First-principles data

We ran hybrid DFT (HSE06) on Al3InP2AsSb (P1) and found that its calculated density is 3.888 g cm⁻³, its mean NN distance is 2.444 Å, its a is 5.799 Å, its lattice parameter b is 5.803 Å, its c-axis length is 7.047 Å and its mean interatomic distance between indium and its 4 nearest neighbouring atoms is 2.630 Å.